Calculated properties

* amorphous InGaZnO$_{4}$ surface with 6.9 OH groups per nm², band of the skeletal bend at Al bonded to four O (mixed with the Ga-O stretch of O bonded to Al, Ga and Zn; the higher in wavenumber of 2 such; one mode per cell) at the reacting site after the step O-AlMe(OiPr)* + H2O → O-Al(OH)(OiPr)* + CH4 (earlier: AlMe2(OiPr) monomer binds at O-H and loses Me as CH4), cell covering 1.2 square nanometres: r2SCAN+rVV10 (remark: one small patch, and a learned potential made the glass; the product may have lower forms; less sure, as it couples to atoms that were held) relative contribution of the named vibration to the band 25 %
* hydroxylated m-HfO$_{2}$(-111) with 2.3 terminal and 2.3 bridging OH groups per nm², band of the bend of OH bonded to two Hf (mixed with the Si-O stretch of O bonded to Hf and Si; the higher in wavenumber of 2 such; one mode per cell) at the reacting site after the step O-H* + SiMe3Cl → O-SiMe3* + HCl, cell covering 1.3 square nanometres: r2SCAN+rVV10 (remark: the product may have lower forms) relative contribution of the named vibration to the band 69 %